| Crystal | Space group | Case | Method | Remark | Result |
|---|---|---|---|---|---|
| a vacancy of O at the 180° domain wall on (010) in polar orthorhombic (Pca21) HfO2 | - | with the tetragonal pattern reversed and the polar layers in register, which is locally Pbca, charge +2, defect at (0.25, 0.25, 0.25) of the non-polar parent's cell, 4-fold O site, one defect per 53 Å² of wall | HSE06 on r2SCAN+rVV10 geometries | not checked against measurements; uncorrected for its images' field, which can attract the wall | size of its energy difference between the two domains 0.000 eV |
| the aqueous conversion of [Fe(NO2)(H2O)5]²⁺ (pentagonal bipyramidal, sextet, ligand bound by 2 O) to [Fe(NO2)(H2O)4]²⁺ (octahedral, sextet, ligand bound by 2 O) | - | balanced by liquid water; ligand, in any protonation state: nitrite | LC-ωPBE-D3(BJ)/SMD//B3LYP-D4 with no outer waters | not checked against measurements | standard Gibbs energy change at 25 °C 11.4 kJ/mol |
| surface ring cyclo[CH2CHCHCHCH2CHCHCH] on Si-terminated PtSi(011) (in the setting with b < a < c) | - | - | RPBE//rev-vdW-DF2 | the same calculation in rev-vdW-DF2 missed its lab check | formation energy (against CH4(g) and H2(g)) 9.33 eV |
| hydroxylated α-cristobalite SiO2(101) with 4.9 single silanols per nm² | - | etch step (*CH2)2(*O)SiF + H(g) → (*CH2)(*O)SiF• + *CH3 (H• breaking the Si-C back bond, from the C side; CH2 in place of two of the site's O neighbours), 1.63 nm² surface cell | transition-state theory on ωB97M-V//r2SCAN+rVV10 | r2SCAN+rVV10 missed its lab check on barriers; semilocal DFT tends to lower or remove radicals' barriers | log10 of the rate of crossing the barrier in s⁻¹ (from the gas at 1 Torr, per free site, 25 °C) -20.4; log10 of the rate of crossing the barrier in s⁻¹ (from the gas at 1 Torr, per free site, 250 °C) -9.5; log10 of the rate of crossing the barrier in s⁻¹ (from the gas at 1 Torr, per free site, 600 °C) -3.6 |
| a 7-layer stack of MoS2 in AbA BcB CaC AbA BcB CaC AbA stacking | - | sites lettered from the bottom, anions in capitals | r2SCAN+rVV10 | not checked against measurements | mean electrostatic potential at layer 2's atoms minus layer 1's (from the bottom) -46.6 mV; electron transfer upward from layer 1 to layer 2 1.67 ×10¹² cm⁻²; mean electrostatic potential at layer 3's atoms minus layer 2's (from the bottom) -56.0 mV; electron transfer upward from layer 2 to layer 3 1.77 ×10¹² cm⁻²; mean electrostatic potential at layer 4's atoms minus layer 3's (from the bottom) -56.8 mV; electron transfer upward from layer 3 to layer 4 1.78 ×10¹² cm⁻² |
| gas-phase dissociation Ge(OMe)4 → Ge(OMe)3 + OCH3 | - | - | r2SCAN-D4//ωB97X-D3(BJ) | not checked against measurements | bond dissociation energy at 0 K 3.52 eV |
| one fluorine atom incorporated on the ruthenium sublattice of RuAl at 2.1 Å below the Al/Ru-terminated (110) face | - | optimized geometry has F off its nominal site | rev-vdW-DF2 | - | height of F above the clean surface's top atoms -2.34 Å; displacement of F from the lattice site 0.87 Å; distance from F to the nearest Al 2.05 Å; distance from F to the nearest Ru 2.32 Å; Bader charge of F -0.95 e; largest displacement of a host atom 0.12 Å |
| InGaZnO4 | P2/m | V(O), ordered cation arrangement, at the O site with 1 Ga and 3 In nearest neighbours, mean distance 2.15 Å, net magnetization 0 μB in charge state +2 and 1 μB in charge state +1, metastable structure in charge state +1 | DFT-HSE06 | one charge is never the lowest (negative U); such energies were too low in their lab check | vertical photoionization energy (electron release from charge +1) 1.13 eV; vertical emission energy if radiative (hole capture at charge +1) 1.89 eV |
| Si–Si bond cleavage in the silicon cluster model SiH2(SiH3)-SiH3 by HF and acetic acid in aqueous solution | - | associative route in 1 M pre-associated etchant with 3 extra explicit solvent waters | r2SCAN-D4/SMD//B3LYP-D4 | this method missed its lab check; the change with temperature is unreliable | log10 of the Eyring rate per bond in s⁻¹ (80 °C, 1 mol/L of preassociated etchant) -3.6 |
| ferroelectric o-phase (Pca21) ZrO2 (001) layer between two grounded W (110) contacts | - | 8 cation planes thick, bcc W strained to fit the film, abrupt single-domain model, polarization counted from cubic fluorite, planes counted from the interface that the polarization points away from | r2SCAN+rVV10 | not checked against measurements | mean cation Bader charge in cation plane 1 2.46 e; mean cation Bader charge in cation plane 2 2.68 e; mean cation Bader charge in cation plane 3 2.68 e; mean cation Bader charge in cation plane 4 2.68 e; mean cation Bader charge in cation plane 5 2.68 e; mean cation Bader charge in cation plane 6 2.68 e |
| I-precovered Ir(111) (6.8 × 10¹⁴ I cm⁻²): H2* → 2 H* | - | surface cell area 1.03 nm² | r2SCAN+rVV10//rev-vdW-DF2 | the same calculation in rev-vdW-DF2 missed its lab check on clean surfaces' barriers; getting through the layer probably has a higher barrier; no saddle was found on the path | energy of the proposed path's top above the separately adsorbed products 0.23 eV; energy of the proposed path's top relative to the gas-phase reactant 0.05 eV |
| clean, 2×1-reconstructed (001) face of germanium | - | band of the Si-H stretch of SiH3 bonded to Si (the lower in wavenumber of 2 such; one mode per cell) at the reacting site after the step Si2H6(g) → Si2H5* + H* (at neighbouring atoms of two dimers in one row (bare Ge and bare Ge)), cell area 2.6 nm² | DFT-PBEsol | not checked against measurements; the product may have lower forms | infrared intensity (per cell, field normal to the surface) 13 km/mol |
| wurtzite GaN (0001) slab model (space group P63mc, 5 cation layers, no substrate) | - | nothing adsorbed on either face | r2SCAN+rVV10 | this method missed its lab check; it may have no barrier to the lower form; only metastable | change from the bulk in the spacing between cation layers 1 and 2 (counted from the polarization's positive face) 1.1 %; change from the bulk in the spacing between cation layers 2 and 3 (counted from the polarization's positive face) -0.6 %; change from the bulk in the spacing between cation layers 3 and 4 (counted from the polarization's positive face) -0.5 %; change from the bulk in the spacing between cation layers 4 and 5 (counted from the polarization's positive face) 0.3 % |
| pair of neutral Ag atoms in vacuum | - | head-on impact, CM-frame energies, lowest electronic state obtained | scalar-relativistic PBE0 | not checked against measurements | distance of closest approach (at 1 eV) 2.015 Å; distance of closest approach (at 3 eV) 1.905 Å; distance of closest approach (at 10 eV) 1.712 Å; distance of closest approach (at 30 eV) 1.487 Å; distance of closest approach (at 100 eV) 1.208 Å; distance of closest approach (at 300 eV) 0.949 Å |
| bare TiN(100) | - | surface Ti atom (bonded to 5 N, and to O of the adsorbate; 0.5 Å above the adsorbate-free surface's top heavy atom) beside the adsorbed product of the step RuO4 → RuO3* + O*, coverage 0.86 per nm² | PBEsol ΔSCF on r2SCAN+rVV10 geometries | its lab check passed, but had no case like this; may be in another magnetic state; the product may have lower forms | core-level Ti 2p3/2 binding-energy shift (relative to the substrate's own line) 0.02 eV |
| Si(100)-(2×1):H with one H per dimer atom | - | reaction Si-H* + HfCp2Cl2 → Si-Cl* + HfH(C5H5)2Cl (HfCp2Cl2 = dichlorobis(cyclopentadienyl)hafnium), A = 1.18 nm², P = 10 Pa | transition-state theory on HSE06-D3(BJ)//r2SCAN+rVV10 | r2SCAN+rVV10 missed its lab check on sticking probabilities | Arrhenius activation energy of the reaction from the adsorbed state (250 °C) 1.28 eV; log10 of the rate constant of the reaction from the adsorbed state in s⁻¹ (250 °C) -0.2; log10 of the reverse rate constant in s⁻¹ (250 °C) 7.2; log10 of the reaction probability per collision (250 °C) -11.6 |
| gas-phase ligand exchange MoO2Cl2 + Al(N(CH3)2)3 → MoO2(N(CH3)2)Cl + Al(N(CH3)2)2Cl | - | - | PW6B95-D3(BJ)//ωB97X-D3(BJ) | not checked against measurements | transition-state enthalpy at 298 K (relative to the separated reactants, singlet path, step 1 of 2) -60.0 kJ/mol |
| amorphous Al2O3 film on amorphous SiO2 | - | O atom (bonded to 3 Al at 1.75 to 1.88 Å; 4.2 Å from the defect's centre; 5.3 Å into the amorphous Al2O3 from the interface) at interstitial H (charge +1; 5.1 Å into the amorphous Al2O3 from the interface) in a stack | PBEsol ΔSCF on HSE06 geometries | atoms' shifts narrowly missed their lab check; one small model of the interface; includes a wider rearrangement of the stack | core-level O 1s binding-energy shift (relative to the mean line inside the amorphous Al2O3 without the defect) 0.89 eV; initial-state part of the O 1s shift (relative to the mean line inside the amorphous Al2O3 without the defect) 0.94 eV; final-state (screening) part of the O 1s shift (relative to the mean line inside the amorphous Al2O3 without the defect) -0.05 eV |
| aqueous cleavage of the Si-O bond of Si(OSiH3)F2-OSiH3 (a cluster model of SiO2) by water (helped by NH4⁺) | - | 3 extra explicit H2O, [etchant] = 1 M, associative pathway | ωB97M-V/C-PCM//B3LYP-D4 | this method missed its lab check | Gibbs energy of the reactant complex relative to the separated reactants (25 °C) 39.4 kJ/mol; Gibbs energy of the first transition state relative to the separated reactants (Si-O forms, 25 °C) 53.6 kJ/mol; Gibbs energy of the first intermediate relative to the separated reactants (adduct, 25 °C) 52.5 kJ/mol; Gibbs energy of the second transition state relative to the separated reactants (H transfer, 25 °C) 59.0 kJ/mol; Gibbs energy of the second intermediate relative to the separated reactants (adduct, 25 °C) 58.4 kJ/mol; Gibbs energy of the third intermediate relative to the separated reactants (adduct, 25 °C) 59.5 kJ/mol |
| single gas-phase pair of neutral He and Ag atoms | - | classical trajectories on the repulsive branch of the lowest potential curve found, He impinging on stationary Ag, laboratory impact energy | scalar-relativistic r2SCAN | not checked against measurements | nuclear stopping cross section (at 104 eV) 11.2 eV Å²; nuclear stopping cross section (at 311 eV) 17.3 eV Å²; nuclear stopping cross section (at 1037 eV) 24.4 eV Å²; nuclear stopping cross section (at 3111 eV) 26.6 eV Å² |
| ferroelectric LiTaO3 | R3c | interstitial Ni | r2SCAN with HSE06 band edges | a lower state may be missing; a charge may not be stable | zero phonon line (electron capture at charge +3) 3.62 eV; relaxation energy (electron capture at charge +3) 1.18 eV; mean phonon energy (electron capture at charge +3) 68 meV; lower bound on the Huang Rhys factor (electron capture at charge +3) 17.3; classical barrier to nonradiative capture (electron capture at charge +3) 1.27 eV; emission width at 300 K (electron capture at charge +3) 0.72 eV |
| gaseous IrF3Cl | - | name: chlorotrifluoroiridium | ωB97M-V//ωB97X-D3(BJ) | - | ground-state spin multiplicity 4 |
| amorphous Ga2O3 | - | Ga atom (neighbours O at 1.85, 1.92, 1.96, 2.04, 2.09 and 2.10 Å; nearest metal Ga at 2.82 Å; 3.77 Å from the defect) at an O vacancy (charge +2; the missing O was bonded to 3 Ga; nearest metals Ga at 1.9 Å, Ga at 2.1 Å, Ga at 2.3 Å, Ga at 3.0 Å and Ga at 3.1 Å) | DFT-r2SCAN | such values missed their lab check; a learned potential made the glass; includes a lasting rearrangement of the glass | quadrupole coupling C_Q of ⁷¹Ga -25.5 MHz; field-gradient asymmetry η 0.67 |
| reaction Si2H6* + Br* → SiH3SiH2* + HBr* on Si/Ti-terminated C54-TiSi2(131) (axes a < b < c) | - | - | optB88-vdW//rev-vdW-DF2 | not checked against measurements; an adsorbate has partly split | reaction energy (each species adsorbed separately) 1.72 eV |